Simulation summary

Calculations on HfCl4 adsorbed on a full inhibitor layer of butanethiol (bound by BuSH + OH* → C4H9S* + H2O; 3.8 per nm²), less one molecule per cell, on monoclinic HfO2(-111) hydroxylated to 2.3 OH/nm² at terminal sites and 2.3 OH/nm² at bridging sites (surface cell area 1.31 nm²) with optB88-vdW//r²SCAN+rVV10 (remark: not checked against measurements) yield an adsorption energy of the intact molecule, negative when bound of -1.85 eV. With transition-state theory on rev-vdW-DF2//r²SCAN+rVV10, we obtain for the reaction O-H* + NiCp2 → O-Ni(C5H5)* + CpH (NiCp2 = bis(cyclopentadienyl)nickel) at a full inhibitor layer of (dimethylamino)trimethylsilane (bound by SiMe3(NMe2) + H* → SiC3H9* + C2H7N; 2.8 per nm²), less one molecule per cell, on amorphous SiO2 with 4.1 OH/nm² (lateral cell area 1.45 nm², under 10 Pa of gas) (remark: not checked against measurements; one patch of a glass that a learned potential made; the slab has a lower form; with estimated vibrations) an Arrhenius E_a of the reaction from the adsorbed state at 250 °C of 1.29 eV, a log10(k/s⁻¹) from the adsorbed state at 250 °C of -0.7, a common logarithm of the rate coefficient for the reverse process (per second) at 250 °C of 2.7, an Arrhenius activation energy for desorption of the gaseous product at 250 °C of 0.94 eV, a 250 °C desorption rate constant of the gaseous product, as log10(k/s⁻¹) of 7.6 and a log10 of the reactive uptake coefficient at 250 °C of -11.8. Calculations on MoCl5 adsorbed on bare (10-10) face of ruthenium (surface cell area 0.92 nm²) with transition-state theory on optB88-vdW//r²SCAN+rVV10 (remark: not checked against measurements; its electronic state is in doubt; r2SCAN+rVV10's magnetism here may be an artefact) yield an Arrhenius activation energy for molecular desorption (250 °C) of 6.69 eV, a log10 k_des (k_des in s⁻¹) for desorption of the intact molecule at 150 °C of -60.6, a log10 k_des (k_des in s⁻¹) for desorption of the intact molecule at 250 °C of -45.3, a log10 k_des (k_des in s⁻¹) for desorption of the intact molecule at 350 °C of -35.0 and a log10 k_des (k_des in s⁻¹) for desorption of the intact molecule at 450 °C of -27.6. With optB88-vdW//r²SCAN+rVV10, we obtain for the reaction Hf(NMe2)4 → Hf(NMe2)3* + NMe2* (Hf(NMe2)4 = tetrakis(dimethylamido)hafnium) at a full inhibitor layer of butanethiol (bound by BuSH → C4H9S* + ½ H2; 6.1 per nm²) on bare (110) face of tungsten (surface cell area 1.48 nm²) (remark: not checked against measurements; from a constrained structure, not a true saddle) an E_TS − E(separated reactants) of 8.27 eV, an activation energy from the adsorbed state of 8.94 eV and a shift of the transition-state energy by the inhibitor, inhibited less uninhibited surface, each at its best site of 11.23 eV. Calculations on MoCl5 adsorbed on a full inhibitor layer of phenol (bound by phenol → C6H5O* + ½ H2; 5.6 per nm²), less one molecule per cell, on clean TiN(100) surface (surface cell area 1.78 nm²) with r²SCAN+rVV10 (remark: its electronic state is in doubt; the adsorbed precursor has a lower state, perhaps behind a barrier; the adsorbed precursor is ionized, so this holds only at about one per cell) yield a nearest-neighbor distance from the molecule's Cl to inhibitor H of 2.64 angstrom, a Δz of the precursor's Mo from the undisturbed layer's top heavy atom, positive above it of 3.5 angstrom and a sum of the Bader net atomic charges over the adsorbed molecule of -0.65 e. With transition-state theory on optB88-vdW//r²SCAN+rVV10, we obtain for tricarbonyl(trimethylenemethane)ruthenium adsorbed on a full inhibitor layer of butyl(dimethylamino)dimethylsilane (bound by SiMe2(nBu)(NMe2) → SiC8H20N* + ½ H2; 1.3 per nm²), less one molecule per cell, on bare (111) face of copper (surface cell area 1.48 nm²) (remark: not checked against measurements; with estimated vibrations) an Arrhenius activation energy for molecular desorption (250 °C) of 0.65 eV, a log10 k_des (k_des in s⁻¹) for desorption of the intact molecule at 150 °C of 10.3, a log10 k_des (k_des in s⁻¹) for desorption of the intact molecule at 250 °C of 11.8 and a log10 k_des (k_des in s⁻¹) for desorption of the intact molecule at 350 °C of 12.8.